Simulation summary

Ga on In's site next to interstitial O in bixbyite In2O3 [Ia-3] (charge +1, spin 1/2, on the In site with 6 O at a mean 2.19 Å, about C1 symmetry, nucleus: In with 6 O at 2.13 to 2.24 Å, 4.7 Å from the atom with the most spin) was studied in hybrid DFT (HSE06), where its quadrupole coupling eQVzz/h of ¹¹⁵In equals -88.7 MHz, its field-gradient asymmetry η equals 0.82, its net spin on the atom (in its Voronoi cell) equals 0.001 electrons and its net d spin on the atom (in its PAW sphere) equals 0.001 electrons.